Computed values

Task: estimate the r2SCAN+D3(BJ) result for C23H25NO4 in P-1 (at 2 GPa).
Answer: calculated bandgap 2.00 eV

Q: What does SevenNet-l3i5 (machine-learned potential) give for ThTeF2 in Pmmn, #59 (remark: doubtful: it relaxed to a cell whose proportions differ from the given one's by over 8%)?
A: The bulk modulus B0 is 92 GPa.

Q: What does HSE06 give for Tc3Si2Te6 in P-31c, #163 (fixed Mn3Si2Te6 cell) (remark: doubtful: a missing or small moment may come from starting with too little spin, or none)?
A: The calculated bandgap is 0.00 eV.

Q: What does r2SCAN give for Zn2Cd2S3Se in P4/mmm?
A: The volume is 19.1 Å³/atom.

Q: What does BEEF-vdW give for CaSn4Se5 in R-3m (+3.6% shear strain between [0001] and [11-20])?
A: The strain energy Es is 4.393 meV atom⁻¹ and the shear stress τ is 1.359 GPa.

Task: estimate the r2SCAN result for Ta4NbMo in Amm2.
Answer: DOS within ~0.2 eV of EF 1.119 states/eV per atom

Task: estimate the PET-OMat-S (machine-learned potential) result for Tm2PdPtBi2 in P-4m2, #115.
Answer: VRH shear modulus G 41.38 GPa, VRH-averaged elastic modulus E 106.7 GPa, second-order elastic constant C11 142.1 GPa, second-order elastic constant C12 51.64 GPa, second-order elastic constant C13 60.60 GPa and second-order elastic constant C33 131.9 GPa

Task: estimate the PET-OMat-S (machine-learned potential) result for SrNiPb3 in I4mm, #107.
Answer: lowest zone-centre optic mode frequency (negative when imaginary) 44.50 cm-1

Task: estimate the rev-vdW-DF2 result for InGeTe3 in P-31m, #162 (+1% (0001) biaxial strain) (remark: doubtful: the gap is so narrow that the bands may be crossed or inverted).
Answer: calculated min. direct gap 0.479 eV

Q: What does PET-OMat-S (machine-learned potential) give for MnNi5 in P-62m, #189?
A: The volume is 11.1 Å³/atom.

Q: What does GAM give for PdCu2Zn2 in R-3m, #166?
A: The DOS within ~0.2 eV of EF is 0.257 states/eV per atom.

Q: What does revTPSS give for rhodium metal in Fm-3m, #225?
A: The DOS within ~0.2 eV of EF is 1.274 states/eV per atom and the average vF is 6.228 10⁵ m/s.

Q: What does r2SCAN give for dizirconium silicide in I4/mcm, #140 (-2.4% [110] uniaxial strain)?
A: The average transverse strain is 0.581 %.

Task: estimate the r2SCAN result for KNbO3 in P4mm (+3.6% shear strain between [110] and [001]).
Answer: calculated bandgap 2.37 eV

Task: estimate the SevenNet-0 (machine-learned potential) result for Mn4CoNi7Al4 in P-43m, #215.
Answer: volume 12.0 Å³/atom

Q: What does GAM give for NaPrRuH6 in P4/nmm, #129?
A: The maximum atom-resolved spin moment is 2.154 Bohr magnetons and the E − E(F-43m ordering) is 10.03 meV atom⁻¹.

Task: estimate the rev-vdW-DF2 result for W2Mo2SeTe7 in P3m1, #156.
Answer: formation enthalpy -0.20 eV/atom

Q: What does mBEEF give for Y2TiPd6 in P6/mmm, #191 (remark: doubtful)?
A: The DOS within ~0.2 eV of EF is 0.696 states/eV per atom and the maximum atom-resolved spin moment is 1.077 Bohr magnetons.

Q: What does r2SCAN+SOC give for YScNb2Si2 in Ima2, #46 (remark: doubtful: it includes the strain energy of another functional's geometry)?
A: The formation enthalpy is -0.69 eV/atom.

Q: What does BEEF-vdW give for CrPSe4 in C2/m, #12?
A: The net magnetization is 0.41 μ_B/atom.

Q: What does LDA give for germania in Fm-3m, #225?
A: The formation enthalpy is -1.38 eV/atom.
Measurements on GeO2 (hexagonal, P3121) find a formation enthalpy of -132.6 kcal/mol.

Task: estimate the PBEsol result for TaF3Cl in Pm-3m (remark: without LO-TO splitting).
Answer: highest-frequency Γ mode without LO–TO splitting 410 cm-1

Task: estimate the MACE-MPA-0 (machine-learned potential) result for Ti3Cu2Ga3 in P-62m, #189.
Answer: bulk modulus B0 112 GPa

Task: estimate the vdW-DF2 result for dicobalt boride in Fddd, #70 (NM calculation).
Answer: DOS within ~0.4 eV of EF 1.501 states/eV per atom

Task: estimate the PET-MAD-S 1.6 (machine-learned potential) result for MgSc2SnN4 in Pmm2, #25.
Answer: lowest zone-centre optic mode frequency (negative when imaginary) 92.95 cm-1

Task: estimate the r2SCAN result for Pb3C in Cmme, #67.
Answer: volume 26.2 Å³/atom

Task: estimate the AM05 result for Ca2PtRhSi2 in P2_1/m, #11 (+0.75% (001) biaxial strain).
Answer: calculated bandgap 0.00 eV

Task: estimate the evGW0@r2SCAN result for In2Ga5P6Sb in R3m, #160.
Answer: calculated bandgap 0.97 eV

Q: What does PET-OMat-S (machine-learned potential) give for FeCu9Zn2 in P4/mmm, #123?
A: The volume is 12.2 Å³/atom.

Task: estimate the PET-OMat-S (machine-learned potential) result for TaWIrPt5 in Amm2, #38.
Answer: volume 15.6 Å³/atom

Q: What does LDA give for copper(II) molybdate in C2/c, #15 (remark: doubtful: it includes the strain energy of another functional's geometry)?
A: The formation enthalpy is -1.78 eV/atom.
Experiment gives CuMoO4 (P-1) a formation enthalpy of -225 kcal/mol (298 K).

Q: What does LDA give for C26H26Br2N2Te3 in P-1, #2 (remark: doubtful: it includes the strain energy of another functional's geometry)?
A: The formation enthalpy is 0.02 eV/atom.